Computed values

Mg3Be12Al2N12 [No. 162] / HSE06 / V/N 7 Å³ per atom
MoRuB4 [No. 59] / r2SCAN / V/N 9 Å³ per atom
Li4Ir [No. 87] / PBEsol / V/N 14 Å³ per atom
Ni12O13 [R-3] / r2SCAN / V/N 9 Å³ per atom